First-principles data

According to DFT-r2SCAN, Ta4AuZnC2 (P-6m2) has an interband ε_2 at 0.5 eV of 40, an interband ε_2 at 0.75 eV of 40, an interband ε_2 at 1 eV of 41, an interband ε_2 at 1.25 eV of 37, an interband ε_2 at 1.5 eV of 24 and an interband ε_2 at 2 eV of 19.
According to DFT-r2SCAN, orthorhombic La4Pt3Au (Pmm2) has a N(E_F) including spin-orbit coupling of 0.75 per eV per atom.
At the DFT-r2SCAN level, hexagonal YPt2Al (P63/mmc) shows a lightness in the CIE L*a*b* color space of 75, a color coordinate a* of 6, a CIE b* of 7 and a CIELAB chroma of 9.
At the DFT-r2SCAN level, Ti3SnH (Pm-3m) shows a Ti-site μ_spin magnitude (incl. SOC) of 0.26 μ_B.
At the DFT-r2SCAN level, orthorhombic Y3Pd4In4 (Immm) shows an Y-4d N(E_F) per eV per Y atom of 0.93, a Pd-4d N(E_F) per eV per Pd atom of 0.16, an In-5s N(E_F) per eV per In atom of 0.052 and an In-5p N(E_F) per eV per In atom of 0.45.
At the DFT-r2SCAN level, monoclinic NaTlBe2F6 (C2/c) shows a conduction-band density-of-states effective mass of 0.81 m₀, an effective conduction band density of states (300 K) of 1.8e+19 cm⁻³, an energy difference between the first and second conduction bands of 0.33 eV, a m_h* of 4.7 m₀, a DOS effective mass m*_DOS (holes) of 8.4 m₀ and an effective valence band density of states (300 K) of 6.1e+20 cm⁻³.
According to DFT-r2SCAN, full-Heusler Ni2MnGe has a logarithmic volume derivative of the magnetic moment of 0.50 and a bulk modulus B of 173 GPa.
At the r²SCAN shifted to the HSE06 gap level, orthorhombic rhodium(III) oxide hydroxide (Pmn21) shows an absorption threshold for vertical transitions at α = 1 μm⁻¹ of 3.20 eV, a computed onset energy in excess of the band gap E_g of 0.43 eV, an absorption threshold for vertical transitions at α = 10 μm⁻¹ of 3.30 eV, an α_direct at λ = 589 nm of 0.00 per μm and an ideal solar conversion efficiency of a 0.5 micron thick PV cell without phonon-assisted absorption of 2.3 %.
At the DFT-r2SCAN level, triclinic AgAuBr2F3 (P-1) shows a volume per atom of 22 Å³/atom.
According to r²SCAN+rVV10, hexagonal Y2TeSe (P63/mmc) has a N(E_F) including spin-orbit coupling of 0.27 per eV per atom.
According to DFT-r2SCAN, PtCu4Au2 (I4/mmm) has a Pt-5d N(E_F) per eV per Pt atom of 0.26, a Cu-3d N(E_F) per eV per Cu atom of 0.14 and an Au-5d N(E_F) per eV per Au atom of 0.079.
According to DFT-r2SCAN, monoclinic Hf3ZrO (Cm) has a Hf–O nearest-neighbor distance of 2.20 angstrom, a Zr–O nearest-neighbor distance of 2.28 angstrom and a Hf–Zr nearest-neighbor distance of 3.15 angstrom.